Simulation summary

crystal, system, method, remark, result
bimolecular gas-phase exchange WCl₆ + SiH₂I₂ → WCl₅I + SiH₂ClI, -, ωB97M-V//ωB97X-D3(BJ), not checked against measurements, "enthalpy of reaction at 298 K 0.2 kJ mol⁻¹; reaction Gibbs free energy (T = 100 °C, p = 1 bar) -7.5 kJ mol⁻¹; reaction Gibbs free energy (T = 200 °C, p = 1 bar) -9.4 kJ mol⁻¹; reaction Gibbs free energy (T = 300 °C, p = 1 bar) -11.3 kJ mol⁻¹; reaction Gibbs free energy (T = 400 °C, p = 1 bar) -13.1 kJ mol⁻¹"
gas-phase protolysis Ir(EtCp)(chd) + HCl → Ir(chd)Cl + EtCpH, "EtCpH: 1-ethylcyclopentadiene, chd: 1,3-cyclohexadiene", PBE0-D3(BJ)//ωB97X-D3(BJ), the same calculation in ωB97M-V missed its lab check on transition metals' reaction enthalpies, enthalpy of reaction at 298 K 103.8 kJ mol⁻¹
addition reaction MoO₂I₂ + HCl → MoO(OH)ClI₂ in the gas phase, -, ωB97M-V//ωB97X-D3(BJ), not checked against measurements, "enthalpy of reaction at 298 K 5.0 kJ mol⁻¹; reaction Gibbs free energy (T = 100 °C, p = 1 bar) 55.8 kJ mol⁻¹; reaction Gibbs free energy (T = 200 °C, p = 1 bar) 69.5 kJ mol⁻¹; reaction Gibbs free energy (T = 300 °C, p = 1 bar) 83.2 kJ mol⁻¹; reaction Gibbs free energy (T = 400 °C, p = 1 bar) 96.7 kJ mol⁻¹"
the gas-phase reaction Mo(NtBu)2H(StBu) → Mo(NtBu)2 + tBuSH, -, ωB97M(2)//PBE0-D3(BJ), not checked against measurements; a ground state's spin is unsure, reaction enthalpy at 298 K 307.4 kJ mol⁻¹
gas-phase oxidative addition RhCp(CO) + HCl → RhHCpCl(CO), -, PW6B95-D3(BJ)//ωB97X-D3(BJ), the same calculation in ωB97M-V missed its lab check on transition metals' reaction enthalpies, enthalpy of reaction at 298 K -148.5 kJ mol⁻¹
gas-phase reaction Zn(C2H5)(hfac) → Zn + CH3CH2OC(CF3)CHC(CF3)O, hfac: hexafluoroacetylacetonate, CCSD(T)//PBE0-D3(BJ), not checked against measurements, reaction enthalpy at 298 K 205.9 kJ mol⁻¹
gas-phase reaction Ga(NiPr2)3 → Ga(NHiPr)(NiPr2)2 + propene, -, r2SCAN-D4//PBE0-D3(BJ), not checked against measurements, reaction enthalpy at 298 K 42.0 kJ mol⁻¹
the gas-phase reaction SiCl3OCH3 → SiCl3O + CH3, -, ωB97M(2)//PBE0-D3(BJ), not checked against measurements, reaction enthalpy at 298 K 418.2 kJ mol⁻¹
gas-phase reaction Se(SiMe3)2 + HF → Se(SiMe3)F + SiHMe3, -, CCSD(T)//PBE0-D3(BJ), not checked against measurements, reaction enthalpy at 298 K 206.0 kJ mol⁻¹
gas-phase reaction Li(NMe2) → LiH + MeN=CH2, -, ωB97M(2)//PBE0-D3(BJ), not checked against measurements, reaction enthalpy at 298 K 144.0 kJ mol⁻¹
gas-phase insertion reaction of SiCl₂ with Ga(CH₃)₃ giving Ga(SiCl₂CH₃)(CH₃)₂, -, PBE0-D3(BJ)//ωB97X-D3(BJ), -, enthalpy of reaction at 298 K -192.8 kJ mol⁻¹
gas-phase reaction Al(CH3)2I → Al(CH3)I + CH3, -, r2SCAN+rVV10//PBE0-D3(BJ), not checked against measurements, reaction enthalpy at 298 K 313.8 kJ mol⁻¹
bimolecular gas-phase exchange TaF₅ + SiH(CH₃)₃ → TaHF₄ + SiF(CH₃)₃, -, CCSD(T)//ωB97X-D3(BJ), not checked against measurements, enthalpy of reaction at 298 K 17.4 kJ mol⁻¹
gas-phase reaction TiCl3(NMe2) → TiHCl3 + MeN=CH2, -, CCSD(T)//PBE0-D3(BJ), not checked against measurements, reaction enthalpy at 298 K 240.8 kJ mol⁻¹
gas-phase reaction Mo((CH3)3CN)2(N(CH3)2)2 → Mo(CH3C(CH3)N)((CH3)3CN)(N(CH3)2)2 + CH3, -, PBE0-D3(BJ), not checked against measurements, "reaction enthalpy at 298 K 254.1 kJ mol⁻¹; ΔS_rxn (298 K, 1 bar) 192 J/(mol K)"
gas-phase reaction GeCl3(NiPr2) → GeCl3(NHiPr) + propene, -, CCSD(T)//PBE0-D3(BJ), not checked against measurements, reaction enthalpy at 298 K 63.7 kJ mol⁻¹
addition reaction MoO₂I₂ + NH₃ → Mo(NH₂O)(OH)I₂ in the gas phase, -, ωB97M-V//ωB97X-D3(BJ), not checked against measurements, "enthalpy of reaction at 298 K 153.7 kJ mol⁻¹; reaction Gibbs free energy (T = 100 °C, p = 1 bar) 202.8 kJ mol⁻¹; reaction Gibbs free energy (T = 200 °C, p = 1 bar) 216.4 kJ mol⁻¹; reaction Gibbs free energy (T = 300 °C, p = 1 bar) 229.9 kJ mol⁻¹; reaction Gibbs free energy (T = 400 °C, p = 1 bar) 243.2 kJ mol⁻¹"
gas-phase reaction AlH(CH3)F → Al(CH3)F + H, -, ωB97M-V//PBE0-D3(BJ), not checked against measurements, reaction enthalpy at 298 K 360.1 kJ mol⁻¹
gas-phase reaction Mo((CH3)3CN)2Cl2 → Mo(CH3C(CH3)N)((CH3)3CN)Cl2 + CH3, -, RPBE//PBE0-D3(BJ), not checked against measurements, reaction enthalpy at 298 K 208.9 kJ mol⁻¹
gas-phase reaction Co(iPr-dad)2 → Co(CH3CH(CH3)NCHCHNCHCH3)(iPr-dad) + CH3, "iPr-dad: 1,4-diisopropyl-1,4-diazabutadiene", PBE0-D3(BJ), not checked against measurements, "reaction enthalpy at 298 K 215.1 kJ mol⁻¹; ΔS_rxn (298 K, 1 bar) 188 J/(mol K)"
gas-phase reaction SnMe3(NEtMe) → SnMe3(NHMe) + C2H4, -, CCSD(T)//PBE0-D3(BJ), not checked against measurements, reaction enthalpy at 298 K 76.7 kJ mol⁻¹
gas-phase reaction Sb(OiPr)3 → SbH(OiPr)2 + Me2CO, -, PBE0-D3(BJ), not checked against measurements, reaction enthalpy at 298 K 106.8 kJ mol⁻¹; ΔS_rxn at 298 K and 1 bar 190 J/(mol K)
the gas-phase ligand exchange HfCl4 + Al(C2H5)3 → Hf(C2H5)Cl3 + Al(C2H5)2Cl, -, CCSD(T)//ωB97X-D3(BJ), not checked against measurements, enthalpy of reaction at 298 K 6.7 kJ mol⁻¹
the gas-phase reaction NiBr2 + NH3 → NiBr(NH2) + HBr, -, CCSD(T)//PBE0-D3(BJ), not checked against measurements; the program warned about an electronic state, reaction enthalpy at 298 K 74.8 kJ mol⁻¹
gas-phase reaction Cu(hfac)(cod) → Cu(cod) + hfac, "cod: 1,5-cyclooctadiene, hfac: hexafluoroacetylacetonate", r2SCAN-D4//PBE0-D3(BJ), not checked against measurements, reaction enthalpy at 298 K 509.8 kJ mol⁻¹
gas-phase oxidative addition Ir(C2H4)(acac) + H2O → IrH(C2H4)(acac)(OH), acac: acetylacetonate, ωB97M-V//ωB97X-D3(BJ), this method missed its lab check on transition metals' reaction enthalpies, "enthalpy of reaction at 298 K -112.5 kJ mol⁻¹; reaction Gibbs free energy (T = 100 °C, p = 1 bar) -54.5 kJ mol⁻¹; reaction Gibbs free energy (T = 200 °C, p = 1 bar) -38.9 kJ mol⁻¹; reaction Gibbs free energy (T = 300 °C, p = 1 bar) -23.4 kJ mol⁻¹; reaction Gibbs free energy (T = 400 °C, p = 1 bar) -8.1 kJ mol⁻¹"
gas-phase reaction TiCl4 + H2 → TiHCl3 + HCl, -, CCSD(T)//PBE0-D3(BJ), not checked against measurements, reaction enthalpy at 298 K 162.2 kJ mol⁻¹
"CuCl + CH₃CH₂I → Cu(C₂H₅)ClI (gas phase, oxidative addition)", -, r2SCAN-D4//ωB97X-D3(BJ), "the same calculation in ωB97M-V missed its lab check on transition metals' reaction enthalpies; a species has a lower, rearranged form; a species is a high-lying triplet, not what would really form", enthalpy of reaction at 298 K -29.4 kJ mol⁻¹
gas-phase ligand exchange MoH2Cp2 + SiH2I2 → MoHCp2I + SiH3I, -, PW6B95-D3(BJ)//ωB97X-D3(BJ), not checked against measurements, enthalpy of reaction at 298 K -15.9 kJ mol⁻¹
gas-phase reaction Al(C2H5)2(dmap) → Al(CH3N(CH3)CHCH(CH3)O)(C2H5) + C2H6, dmap: 1-dimethylamino-2-propoxide, ωB97M(2)//PBE0-D3(BJ), not checked against measurements, reaction enthalpy at 298 K 156.1 kJ mol⁻¹
gas-phase reaction In(OMe)3 → InH(OMe)2 + HCHO, -, ωB97M-V//PBE0-D3(BJ), not checked against measurements, reaction enthalpy at 298 K 83.0 kJ mol⁻¹; reaction free energy at 298 K and 1 bar 36 kJ mol⁻¹; reaction free energy at 500 K and 1 bar 1 kJ mol⁻¹; reaction free energy at 700 K and 1 bar -34 kJ mol⁻¹
the gas-phase reaction RhH(PF3)4 → Rh(PF3)4 + H, -, RPBE//PBE0-D3(BJ), not checked against measurements, reaction enthalpy at 298 K 279.7 kJ mol⁻¹